## CoCp2 adsorbed on amorphous HfO2 with 6.7 OH per nm², molecular adsorption, coverage 0.84 nm⁻²
r²SCAN+rVV10 results
remark: one small patch, and a learned potential made the glass
shortest non-bonded adsorbate H to surface Hf distance: 3.14 Å
largest change in cobalt-carbon bond length on adsorption: 0.066 Å
largest adsorption-induced change in C-C bond length: 0.034 Å